First-principles data

When ZrPt3Se5Te3 (P3m1, trigonal) is calculated with DFT (LDA), the near-Fermi-level density of states (DOS, window half-width ≈ 0.4 eV) is 0.348 states/eV per atom.
When a germanium substitutional on titanium in B11 TiAu (P4/nmm, tetragonal) (1/16 substitution) is calculated with DFT-r2SCAN, the near-Fermi-level density of states (DOS, window half-width ≈ 0.4 eV) is 0.537 states/eV per atom.
When a neutral Cu vacancy in Mg2IrCuO6 (R3) (40-atom cell) is calculated with PBEsol+U, the near-Fermi-level density of states (DOS, window half-width ≈ 0.4 eV) is 0.601 states/eV per atom.
We ran DFT (LDA) on a neutral germanium-site vacancy (next to 5 Ge, 4 Nb and 1 Ti) in titanium niobium germanide TiNb2Ge6 (C222, orthorhombic) (36 atoms/cell) and found that its near-Fermi-level density of states (DOS, window half-width ≈ 0.4 eV) is 0.408 states/eV per atom.
We ran HISS on intermetallic LaRh6In5 (Cmmm, orthorhombic) and found that its near-Fermi-level density of states (DOS, window half-width ≈ 0.4 eV) is 0.254 states/eV per atom.
We ran DFT-HSE06 on a neutral magnesium-on-silver antisite defect (5-fold site) in intermetallic Ba2MgAg3Sn4 (P-4m2, tetragonal) (30 atoms/cell) and found that its near-Fermi-level density of states (DOS, window half-width ≈ 0.4 eV) is 0.361 states/eV per atom.
We ran r²SCAN+D3(BJ) on a neutral Se vacancy (site 1 of 4) in Hf3Se4Te2 (P3m1) (36-atom cell) and found that its near-Fermi-level density of states (DOS, window half-width ≈ 0.4 eV) is 0.268 states/eV per atom.
We ran r²SCAN+SOC on a tungsten substitutional on molybdenum (next to 4 Mo and 12 Ru) in intermetallic Ti3Mo3Ru7 (R3m, rhombohedral) (1/12 substitution) and found that its near-Fermi-level density of states (DOS, window half-width ≈ 0.4 eV) is 1.123 states/eV per atom.
When intermetallic In7Sn3 (P6_3mc, hexagonal) is calculated with DFT-r2SCAN (remark: doubtful: it relaxed to a cell whose proportions differ from the given one's by over 8%), the near-Fermi-level density of states (DOS, window half-width ≈ 0.4 eV) is 0.468 states/eV per atom.
When intermetallic Y3Ir2Pd (C2/m, monoclinic) is calculated with optB88-vdW, the near-Fermi-level density of states (DOS, window half-width ≈ 0.4 eV) is 0.461 states/eV per atom.
When a neutral nitrogen-site vacancy in lanthanum zirconium nitride LaZrN2 (R-3m, rhombohedral) (28 atoms/cell) is calculated with DFT-HSE06, the near-Fermi-level density of states (DOS, window half-width ≈ 0.4 eV) is 0.244 states/eV per atom.
We ran DFT-r2SCAN on a neutral nitrogen-site vacancy in Zr8N2O (C2/m, monoclinic) (33 atoms/cell) and found that its near-Fermi-level density of states (DOS, window half-width ≈ 0.4 eV) is 0.648 states/eV per atom.
We ran DFT-HSE06 on intermetallic Ti4CoNi3 (Amm2, orthorhombic) and found that its near-Fermi-level density of states (DOS, window half-width ≈ 0.4 eV) is 0.459 states/eV per atom.
When Ga substituting for B (9-fold site) in Fe3B4 (Immm) (1 in 20) is calculated with DFT-PBEsol, the near-Fermi-level density of states (DOS, window half-width ≈ 0.4 eV) is 0.638 states/eV per atom, the spin polarization ratio near the Fermi energy is -28.98 %, the total magnetic moment per cell is 15.71 μ_B and the highest spin moment of any atom is 1.250 μ_B.
When the niobium germanide Nb3Ge2 (P4/mbm, tetragonal) is calculated with DFT-HSE06, the near-Fermi-level density of states (DOS, window half-width ≈ 0.4 eV) is 0.439 states/eV per atom.
When a neutral hafnium-site vacancy in intermetallic HfVMn4 (F-43m, cubic) (24 atoms/cell) is calculated with DFT-r2SCAN (remark: doubtful), the near-Fermi-level density of states (DOS, window half-width ≈ 0.4 eV) is 0.934 states/eV per atom, the spin polarization ratio near the Fermi energy is 8.76 %, the total magnetic moment per cell is 20.01 μ_B and the highest spin moment of any atom is 2.689 μ_B.
When a rhodium substitutional on cobalt in yttrium cobalt aluminum carbide YCo2AlC (Cmcm, orthorhombic) (1/12 substitution) is calculated with BEEF-vdW, the near-Fermi-level density of states (DOS, window half-width ≈ 0.4 eV) is 0.610 states/eV per atom.
We ran DFT-PBEsol on the gold tin antimonide AuSnSb (Pbca, orthorhombic) and found that its near-Fermi-level density of states (DOS, window half-width ≈ 0.4 eV) is 0.309 states/eV per atom.
When a chlorine substitutional on nitrogen (next to 2 Hf and 4 Sc) in scandium hafnium nitride Sc5Hf3N8 (R-3m, rhombohedral) (1/16 substitution) is calculated with DFT-HSE06, the near-Fermi-level density of states (DOS, window half-width ≈ 0.4 eV) is 0.199 states/eV per atom.
When a neutral carbon-site vacancy in Zr4InC2S (P-6m2, hexagonal) (32 atoms/cell) is calculated with DFT-HSE06, the near-Fermi-level density of states (DOS, window half-width ≈ 0.4 eV) is 0.289 states/eV per atom.
We ran BEEF-vdW on a sulfur substitutional on nitrogen (site 1 of 2) in Sc10Ge4N3 (I4/mmm, tetragonal) (1/6 substitution) and found that its near-Fermi-level density of states (DOS, window half-width ≈ 0.4 eV) is 0.698 states/eV per atom.
When a selenium substitutional on oxygen in calcium copper oxide CaCuO2 (P4/mmm, tetragonal) (1/16 substitution) is calculated with DFT-HSE06, the near-Fermi-level density of states (DOS, window half-width ≈ 0.4 eV) is 0.145 states/eV per atom.
When UAu2Al2 (Cmme) is calculated with SOGGA11 (remark: not the ground state), the near-Fermi-level density of states (DOS, window half-width ≈ 0.4 eV) is 1.462 states/eV per atom, the spin polarization ratio near the Fermi energy is 63.27 % and the highest spin moment of any atom is 2.236 μ_B.
When an aluminum substitutional on silver in silver arsenate (Ag3AsO4) (P-43n, cubic) (doped with 16.7% aluminum) is calculated with r²SCAN+D3(BJ) (remark: doubtful: the average over energy may be far from the value at the Fermi level itself, and can even change the other way), the near-Fermi-level density of states (DOS, window half-width ≈ 0.4 eV) is 0.266 states/eV per atom.